Simulation summary

crystal, symmetry, system, theory, remark, result, measured
tetragonal Ti₂AuCu intermetallic, P4mm, "(110)-oriented surface, 9.0 Å thick layer", GGA-PBEsol, -, ⟨d_NN⟩ 2.591 angstrom; vertical distance between the film's topmost and bottommost nuclei 6.789 angstrom; shortest interatomic contact 2.497 angstrom, -
alpha-Bi₂Se₃, -, "2D form, 3-layer", SevenNet-l3i5+D3(BJ) (machine-learned potential), -, cleavage energy E_cl 0.39 J/m2, -
trigonal LiSbTe₂(112̄0) slab, P3̄m1, 8.5 Å thick layer, GGA-PBE, -, VBM depth below vacuum 4.67 eV, -
monoclinic ordered W₀.₂₅Mo₀.₇₅SSe, Pm, "neutral antisite molybdenum on the selenium sublattice (site 2 of 4), 24-site supercell", rev-vdW-DF2, -, average displacement of first-nearest-neighbor atoms away from the defect site -0.099 angstrom; largest displacement magnitude among host-lattice atoms 0.128 angstrom, -
tetragonal niobium iron cobalt silicide (Nb₈FeCoSi₂), P422, -, GGA-PBEsol, -, calculated energy band gap 0.00 eV, -
vacancy-ordered double perovskite TiRb₂Cl₆(111) slab, -, 17.7 Å thick layer, LDA, doubtful: it includes the strain energy of another functional's geometry, surface energy γ 0.11 J/m2, -
tetragonal Ti₂NbHfSr₂Ba₂O₁₂, P4̄m2, -, GGA-PBEsol, -, formation energy from the elements -3.20 eV per atom, -
orthorhombic ruthenium nickel silicide (RuNiSi₂), Pmn2₁, "(100)-oriented surface, 7.5 Å thick layer", r²SCAN, -, electron work function 4.67 eV, -
MoSi2-type CuHf₂, I4/mmm, "neutral interstitial oxygen atom, supercell size: 27 atoms, chemical potential limit: Cu-rich", TPSS, doubtful: it includes the strain energy of another functional's geometry, defect formation energy -3.97 eV, -
trigonal PbGeC₂, P3m1, "neutral lead vacancy (site 1 of 2), 32-site supercell", r²SCAN, "doubtful: the moment doesn't fit the electron count, so bands are partly filled on this k-mesh", net spin magnetisation per cell 2.938 μ_B; largest on-site spin moment 0.486 μ_B, -
γ-TiAl, P4/mmm, "(101) surface, 6.9 Å film", GGA-PBEsol, -, surface energy γ 1.88 J/m2, -
B1 ZnO(001) slab, -, 4.3 Å thick layer, HSE06@PBE, -, calculated energy band gap 2.37 eV, bulk ZnO (phase not stated): band gap = 3.4 eV (Zn-excess phosphor)
orthorhombic tungsten vanadium oxide (WVO₄), Cmmm, "(010)-oriented surface, 13.7 Å thick layer", GGA-PBE, -, ⟨d_NN⟩ 1.951 angstrom; vertical distance between the film's topmost and bottommost nuclei 13.19 angstrom; shortest interatomic contact 1.856 angstrom, -
wurtzite GaSb, P63mc, "(11-20) surface, 8.6 Å film", HSE06@PBE, -, VBM depth below vacuum 5.02 eV, GaSb (F-43m): ionisation energy = 4.8 eV (photoemission threshold)
chalcopyrite In₀.₅Ga₀.₅P(110) slab, -, 4.0 Å thick layer, GGA-PBEsol, -, surface energy γ 0.63 J/m2, -
gamma-MoC, P-6m2, "neutral H interstitial, 36-atom cell", GGA-PBE, -, average DOS within approximately ±0.4 eV of the Fermi level 0.199 states/eV per atom, -
HfZrSe4, P-3m1, -, B3LYP, -, calculated largest energy gap near the Fermi level 1.219 eV; calculated E_gap (HOMO-LUMO) 1.219 eV, -
hexagonal vanadium niobium carbide (VNbC₂), P6̄m2, -, GGA-PBEsol, -, bulk modulus 286 GPa, -
orthorhombic hafnium tin oxide (HfSnO₄), Cmmm, -, r²SCAN, -, calculated energy band gap 3.05 eV, -
CuPt-ordered GaP₀.₅As₀.₅, R3m, -, PBE0@PBE, -, calculated largest energy gap near the Fermi level 2.134 eV; calculated E_gap (HOMO-LUMO) 2.134 eV, "GaP0.5As0.5 (alloy, F-43m): band gap = 2.05 eV"
Li, -, "thin (110)-oriented layer, approximately 7 Å thick, with Ag on the outermost Li sites", r²SCAN, -, electron work function 3.97 eV, -
HfCoSi, F-43m, "Ta substituting for Hf, 1 in 8", GGA-PBEsol, doubtful, average DOS within approximately ±0.4 eV of the Fermi level 1.013 states/eV per atom; spin polarization P close to the Fermi level -17.28 %; net spin magnetisation per cell 4.522 μ_B, -
triclinic Ga₇As₂P₂Sb₃, P1, -, GGA-PBE, doubtful: the gap is so narrow that the bands may be inverted, hole effective mass (harmonic mean over directions) 0.047 mₑ, -
Hf2CN, C2/m, -, MACE-MPA-0 (machine-learned potential), -, formation energy from the elements -1.35 eV per atom, -